Computed values

HSE06 on r2SCAN geometries run on amorphous In-Ga-Zn-O (In:Ga:Zn = 3:1:1), O atom (bonded to 4 In; 3.16 Å from the defect) at an O vacancy (charge +2; the missing O was bonded to 1 In and 3 Zn; nearest metals Zn at 2.2 Å, Zn at 2.6 Å, In at 2.7 Å, Zn at 2.7 Å and Zn at 3.3 Å) (remark: such values missed their lab check; a learned potential made the glass) finished: ¹⁷O quadrupolar coupling constant C_Q = -3.44 MHz
HSE06-D3//r2SCAN+rVV10 run on XeF2 adsorbed on hydroxylated wurtzite ZnO(10-10), with 3.0 terminal OH, 3.0 bridging OH and 3.0 H2O per nm², coverage 0.75 per nm², intact (remark: not checked against measurements; at best metastable, as a reacted form is lower in r2SCAN+rVV10) finished: E_slab+ads − E_slab − E_ads,free = -0.44 eV
harmonic transition-state theory on r2SCAN+rVV10//rev-vdW-DF2 run on surface reaction SiICH₂CHCH₂* → SiCH₂CHCH₂* + I* on the Si-terminated PtSi(011) surface (axes b < a < c) (remark: the same calculation in rev-vdW-DF2 missed its lab check on barriers) finished: 200 °C forward rate constant, log10(k/s⁻¹) = 7.9, 300 °C forward rate constant, log10(k/s⁻¹) = 8.8, 400 °C forward rate constant, log10(k/s⁻¹) = 9.3, 300 °C reverse rate constant per site at unit coverages, log10(k/s⁻¹) = 6.1
ωB97M-V/SMD//B3LYP-D4 run on Si–Ge bond cleavage in SiH₂F-GeH₃ (a cluster model of SiGe) by HF₂⁻ in aqueous solution, with 3 extra explicit water molecules and 1 M etchant, via an associative route (remark: this method missed its lab check; ωB97M-V's barriers for Ge and SiGe are far above those from measured etch rates) finished: free energy of activation ΔG_act (25 °C, max. rise from reactants or any prior minimum) = 45.1 kJ/mol, log10 of the Eyring rate constant per bond (s⁻¹) at 25 °C and 1 M etchant = 4.9, common logarithm of the per-bond second-order rate constant k2 in L mol⁻¹ s⁻¹ (Eyring theory, 25 °C, infinite dilution) = 4.9
HSE06 (partly with r2SCAN force constants) + T-matrix and Boltzmann transport run on 4H-SiC, interstitial Mo (Moᵢ), 4H polytype, neutral charge state, defect concentration 1 × 10²⁰ cm⁻³ (remark: the same calculation in r2SCAN missed its lab check; from a small supercell, whose images affect the defect strongly) finished: ⟨τph-def⁻¹⟩ at 2 THz = 1.1 ns⁻¹, ⟨τph-def⁻¹⟩ at 3 THz = 6.7 ns⁻¹, ⟨τph-def⁻¹⟩ at 4 THz = 28 ns⁻¹, ⟨τph-def⁻¹⟩ at 6 THz = 230 ns⁻¹, ⟨τph-def⁻¹⟩ at 8 THz = 230 ns⁻¹, ⟨τph-def⁻¹⟩ at 12 THz = 180 ns⁻¹
ωB97X-D3(BJ) run on gaseous InH(OMe)⁺, singlet, cation of: hydrido(methoxo)indium finished: center-to-ligand In-H separation = 1.638 Å, distance between the indium and oxygen atoms = 1.870 Å, θ(H–In–O) = 173 deg
DFT-PBEsol run on Mo, Ru–vacancy pair (RuMo–VMo), ground-state configuration along the migration path (remark: a rival form or path lies close; this method missed its lab check) finished: lowest principal value of the force dipole tensor (positive when it dilates the crystal) = -14.1 eV, intermediate principal elastic dipole component (sign convention: positive = expansive) = -13.2 eV, largest principal value of the elastic dipole tensor (positive for lattice expansion) = -13.2 eV
r2SCAN+rVV10 run on monoclinic P21/c Hf₀.₅Zr₀.₅O₂(1̄11), with water at a chemical potential of -1.5 eV from a free molecule's energy at 0 K, lowest termination found (remark: this method missed its lab check) finished: surface energy = 1.37 J/m²